First-principles data

WC run on rhombohedral SrAl₂As₂ in R-3m (remark: doubtful: the gap is so narrow that the bands may be crossed or inverted) finished: theoretical smallest direct gap = 0.551 eV
DFT (r2SCAN) run on tetragonal BaCo₆As₂ in P4/mmm, +1.6% (001) biaxial strain finished: net magnetic moment = 1.1 μB/atom
B1WC run on tetragonal Ca₂VInAl₂S₈ in P-42m finished: net magnetic moment = 0.1 μB/atom
hybrid DFT (HSE06) run on trigonal CsNiRhCl₆ in P-31m, sheared by +4.5% between the [11-20] and [1-100] axes finished: theoretical band gap = 0.0 eV
WC run on WNi2 in I4/mmm finished: volume = 12 Å³/atom
PET-OMAD-S (machine-learned potential) run on tetragonal LaRuC₂ in P4₁ finished: elastic Debye temperature = 322.6 K
DFT (PBEsol) run on monoclinic La₃Cu₂Sn₄ in C2/m, lattice parameters set to La₃Au₂Sn₄ values finished: bulk modulus = 53 GPa
DFT (PBEsol) run on orthorhombic HfNiGe in Pnma (remark: doubtful: the average over energy may be far from the value at the Fermi level itself, and can even change the other way) finished: density of states within about 0.4 eV of the Fermi level = 0.397 states/eV per atom
DFT (PBEsol) run on orthorhombic BaPbNCl in Pmm2, at 1.5 gigapascals finished: volume = 25 Å³/atom
PET-OMAD-S (machine-learned potential) run on orthorhombic Pb₂Sn₂STe₃ in Pmmm finished: formation energy = -0.3 eV/atom
hybrid DFT (HSE06) run on BaMnWO6 in P312 finished: largest spin moment on one atom = 2.963 μB
MACE-MPA-0 (machine-learned potential) run on alpha-PbO₂ in Pbcn, uniaxial [100] strain of -2.4% finished: energy relative to the unstrained cell = 1.888 meV/atom, uniaxial stress, positive in tension = -1.683 GPa